Calculated properties

Formula  Space group  Theory  ΔEf [eV per atom]
AlGaNb2O8  P-1, #2  PBEsol  -2.69